Computed values

We ran PET-MAD-S 1.6 (machine-learned potential) on Ga3Al2PAs4 in Cm, monoclinic and found that its volume is 22 Å³/atom.
When Y3Rh2Au3 in P-62m is calculated with MACE-MPA-0 (machine-learned potential), the shear modulus (Hill average) is 35.61 GPa, the Young's modulus (Hill average) is 95.08 GPa, the elastic constant C11 is 151.7 GPa, the elastic constant C12 is 77.60 GPa, the elastic constant C13 is 73.67 GPa and the elastic constant C33 is 118.7 GPa.
When a (11-20) film of V2IrC (about 7 Å thick (on the ordered crystal's own axes)) is calculated with optB88-vdW, the work function is 4.4 eV.
We ran HSEsol on a (110)-oriented surface of Ti-Pd-Cu compound Ti2PdCu2 in P4/nmm, tetragonal (9.0 Å film) (remark: doubtful: it includes the strain energy of another functional's geometry) and found that its surface energy is 2.0 J/m2.
When a Cl dopant on a Te site (site 2 of 2) in Ta2MoSe4Te2 in P3m1, trigonal (1 in 8) is calculated with r²SCAN+SOC (remark: doubtful: it includes the strain energy of another functional's geometry), the substitution energy is -0.6 eV.
When an atomically thin sheet of NbO2I in Pnma, orthorhombic (2 layers) is calculated with DFT (LDA), the electron affinity is 5.0 eV.
When Mg3S2Te in Cm is calculated with HSE06+BSE, the refractive index at 589 nm with excitons is 2.408.
We ran DFT-r2SCAN on Rb2CdSn in Cmcm and found that its mean electron effective mass is 0.59 m_e.
When a (10-11) film of AlB2 (about 10 Å thick, with Ti for the outermost Al) is calculated with DFT-PBEsol, the density of states within about 0.2 eV of the Fermi level is 0.413 states/eV per atom.
We ran MS0 on a Pt dopant on an Ag site (next to 5 Ag, 4 Sc and 1 Ti) in Sc-Ti-Ag compound ScTiAg4 in P4/mmm, tetragonal (1 in 16) (remark: doubtful: it includes the strain energy of another functional's geometry) and found that its substitution energy is -1.4 eV.
We ran BEEF-vdW on the Co-Cu-Al compound Co2Cu2Al in I4/mmm, tetragonal and found that its density of states within about 0.2 eV of the Fermi level is 0.940 states/eV per atom, its spin polarisation near the Fermi level is -57.09 % and its largest spin moment on one atom is 0.650 μB.
We ran DFT-PBEsol on the (010) surface of Tl2ZrSe3 in P21/m (4.0 Å film) and found that its ionization energy is 5.5 eV.
We ran PET-OMat-S (machine-learned potential) on Mg2Y3Au2AgIn in Amm2 (remark: doubtful: it relaxed to a cell whose proportions differ from the given one's by over 8%) and found that its shear modulus (Hill average) is 27.14 GPa, its Young's modulus (Hill average) is 71.56 GPa, its Poisson's ratio (Hill average) is 0.318, its longitudinal speed of sound in a polycrystal is 3.703 km/s, its transverse speed of sound in a polycrystal is 1.913 km/s and its elastic Debye temperature is 223.6 K.
When titanium tantalum aluminum carbide (Ti2TaAlC2) in P-3m1, trigonal is calculated with DFT-HSE06, the bulk modulus is 195 GPa.
When a Re dopant on a Si site in fluorite-type nickel disilicide (1 in 32) is calculated with vdW-DF-C09, the density of states within about 0.4 eV of the Fermi level is 0.332 states/eV per atom.
When a (10-10)-oriented surface of Y-Sc-Ga compound Y2ScGa6 in P6/mmm, hexagonal (12.7 Å film) is calculated with DFT-HSE06, the density of states within about 0.2 eV of the Fermi level is 0.398 states/eV per atom.